Computed values

formula & case & method & remark & two-body interaction energy at 1.2 Å separation [eV] & two-body interaction energy at 1.3 Å separation [eV] & two-body interaction energy at 1.4 Å separation [eV] & two-body interaction energy at 1.5 Å separation [eV] & two-body interaction energy at 1.6 Å separation [eV] & two-body interaction energy at 1.8 Å separation [eV] \\
\hline
isolated neutral Mn–Mo atom pair & lowest-lying state found, measured from the free-atom dissociation limit & scalar-relativistic Hartree-Fock & not checked against measurements & 42.53 & 28.65 & 20.35 & 14.90 & 11.12 & 6.305 \\